First-principles data

Cl on O's site next to Ga on Al's site in alpha-Al2O3 in R-3c (in its lowest form at each charge) was studied in HSE06 (remark: not checked against measurements), where its change in formation energy at a hydrostatic volume change of -1.5% (charge +1, Fermi level at the valence band top) equals 347 meV, its change in formation energy at a hydrostatic volume change of +1.5% (charge +1, Fermi level at the valence band top) equals -338 meV, its change in formation energy at -2% biaxial strain in the (001) plane (charge +1, Fermi level at the valence band top) equals 787 meV, its change in formation energy at +2% biaxial strain in the (001) plane (charge +1, Fermi level at the valence band top) equals -540 meV, its change in formation energy at -1% strain under uniaxial stress along [100] in the most favourable orientation (charge +1, Fermi level at the valence band top) equals 127 meV and its change in formation energy at +1% strain under uniaxial stress along [100] in the most favourable orientation (charge +1, Fermi level at the valence band top) equals -114 meV.
Within HSE06, the complex formed by indium on a lattice site and tellurium on a lattice site in diamond cubic elemental silicon (charge-state-specific ground-state geometry) is found to have a change in formation energy at a hydrostatic volume change of -1.5% (charge +1, Fermi level at the valence band top) of 222 meV, a change in formation energy at a hydrostatic volume change of +1.5% (charge +1, Fermi level at the valence band top) of -217 meV, a change in formation energy at -2% biaxial strain in the (001) plane in the most favourable orientation (charge +1, Fermi level at the valence band top) of 459 meV, a change in formation energy at +2% biaxial strain in the (001) plane in the most favourable orientation (charge +1, Fermi level at the valence band top) of -206 meV, a change in formation energy at -1% strain under uniaxial stress along [110] in the most favourable orientation (charge +1, Fermi level at the valence band top) of 152 meV and a change in formation energy at +1% strain under uniaxial stress along [110] in the most favourable orientation (charge +1, Fermi level at the valence band top) of -55 meV.
Within HSE06, Sn on Hf's site next to Y on Hf's site in monoclinic HfO2 in P21/c (in its lowest form at each charge) (remark: the supercell may bias an open shell's anisotropy; not checked against measurements) is found to have a change in formation energy at a hydrostatic volume change of -1.5% (charge 0) of 169 meV, a change in formation energy at a hydrostatic volume change of +1.5% (charge 0) of -182 meV, a change in formation energy at -2% biaxial strain in the (001) plane (charge 0) of 154 meV, a change in formation energy at +2% biaxial strain in the (001) plane (charge 0) of -209 meV, a change in formation energy at -1% strain under uniaxial stress along [100] (charge 0) of 22 meV and a change in formation energy at +1% strain under uniaxial stress along [100] (charge 0) of -28 meV.
Within HSE06, the complex formed by a nitrogen interstitial and a nitrogen interstitial in 4H-carborundum (charge-state-specific ground-state geometry) (remark: not checked against measurements) is found to have a change in formation energy at a hydrostatic volume change of -1.5% (charge 0) of 403 meV, a change in formation energy at a hydrostatic volume change of +1.5% (charge 0) of -392 meV, a change in formation energy at -2% biaxial strain in the (001) plane (charge 0) of 1000 meV, a change in formation energy at -1% strain under uniaxial stress along [100] in the most favourable orientation (charge 0) of 89 meV and a change in formation energy at +1% strain under uniaxial stress along [100] in the most favourable orientation (charge 0) of -391 meV.
The complex formed by a zirconium dopant on a silicon site and a native oxygen interstitial in low quartz (silicon(IV) oxide) (charge-state-specific ground-state geometry) was studied in HSE06 (remark: the supercell may bias an open shell's anisotropy; not checked against measurements), where its change in formation energy at a hydrostatic volume change of -1.5% (charge -1, Fermi level at the valence band top) equals 102 meV, its change in formation energy at a hydrostatic volume change of +1.5% (charge -1, Fermi level at the valence band top) equals -97 meV, its change in formation energy at -2% biaxial strain in the (001) plane (charge -1, Fermi level at the valence band top) equals 262 meV, its change in formation energy at +2% biaxial strain in the (001) plane (charge -1, Fermi level at the valence band top) equals -238 meV, its change in formation energy at -1% strain under uniaxial stress along [100] in the most favourable orientation (charge -1, Fermi level at the valence band top) equals 14 meV and its change in formation energy at +1% strain under uniaxial stress along [100] in the most favourable orientation (charge -1, Fermi level at the valence band top) equals -101 meV.
The complex formed by a carbon dopant on a nitrogen site and an yttrium dopant on an aluminum site in wurtzite aluminium nitride in P6$_{3}$mc, hexagonal (charge-state-specific ground-state geometry) was studied in HSE06 (remark: a doubtful electronic state; not checked against measurements), where its change in formation energy at a hydrostatic volume change of -1.5% (charge +3, Fermi level at the valence band top) equals 372 meV, its change in formation energy at a hydrostatic volume change of +1.5% (charge +3, Fermi level at the valence band top) equals -371 meV, its change in formation energy at -2% biaxial strain in the (001) plane (charge +3, Fermi level at the valence band top) equals 442 meV, its change in formation energy at +2% biaxial strain in the (001) plane (charge +3, Fermi level at the valence band top) equals -506 meV, its change in formation energy at -1% strain under uniaxial stress along [100] in the most favourable orientation (charge +3, Fermi level at the valence band top) equals 14 meV and its change in formation energy at +1% strain under uniaxial stress along [100] in the most favourable orientation (charge +3, Fermi level at the valence band top) equals -123 meV.
Within HSE06, the complex formed by a scandium dopant on a hafnium site and a strontium dopant on a hafnium site in HfZrO$_{4}$ (hafnium zirconate) in Pc, monoclinic (atomically ordered alloy, global-minimum geometry for each charge state q) (remark: the pair may not be bound; not checked against measurements) is found to have a change in formation energy at a hydrostatic volume change of -1.5% (charge -3, Fermi level at the valence band top) of 342 meV, a change in formation energy at a hydrostatic volume change of +1.5% (charge -3, Fermi level at the valence band top) of -323 meV, a change in formation energy at -2% biaxial strain in the (001) plane (charge -3, Fermi level at the valence band top) of 498 meV, a change in formation energy at +2% biaxial strain in the (001) plane (charge -3, Fermi level at the valence band top) of -497 meV, a change in formation energy at -1% strain under uniaxial stress along [100] (charge -3, Fermi level at the valence band top) of 7 meV and a change in formation energy at +1% strain under uniaxial stress along [100] (charge -3, Fermi level at the valence band top) of -13 meV.
Within HSE06, the complex formed by a gallium-on-arsenic antisite defect and a missing arsenic atom in zinc-blende gallium monoarsenide in F$\bar{4}$3m, cubic (charge-state-specific ground-state geometry) is found to have a change in formation energy at a hydrostatic volume change of -1.5% (charge -1, Fermi level at the valence band top) of -38 meV, a change in formation energy at a hydrostatic volume change of +1.5% (charge -1, Fermi level at the valence band top) of 18 meV, a change in formation energy at -2% biaxial strain in the (001) plane in the most favourable orientation (charge -1, Fermi level at the valence band top) of -268 meV, a change in formation energy at +2% biaxial strain in the (001) plane in the most favourable orientation (charge -1, Fermi level at the valence band top) of -233 meV, a change in formation energy at -1% strain under uniaxial stress along [110] in the most favourable orientation (charge -1, Fermi level at the valence band top) of -153 meV and a change in formation energy at +1% strain under uniaxial stress along [110] in the most favourable orientation (charge -1, Fermi level at the valence band top) of -67 meV.